Computed values

[r2SCAN] PdPtCu [C2/m]: magnetic moment = 0.0 μB per atom
[r2SCAN] SmCo2Ge2 [I4/mmm] (remark: 4f moments left out): magnetic moment = 0.0 μB per atom
[PBEsol] LiPdH [P4/mmm, #123]: magnetic moment = 0.0 μB per atom
[r2SCAN] SrHF [P4/nmm, #129]: magnetic moment = 0.0 μB per atom